Calculated properties

1. amorphous In-Zn-O with In:Zn = 1:1, Zn atom (bonded to 4 O at 1.98 to 2.04 Å), undefected host, quenched structure no. 3: HSE06 on r²SCAN geometries (remark: such values missed their lab check; a learned potential made the glass; the sign means little, as η is near 1) zinc-67 quadrupolar coupling C_Q -18.3 MHz